Q: What does DFT (LDA) give for AbA/CaC/BcB/CbC-stacked 4-layer WSe₂ (stacking order: bottom → top, anions: uppercase) (remark: not checked against measurements; the LDA lacks long-range dispersion)?
A: The interlayer binding energy (per interface) is 12.78 meV/Å².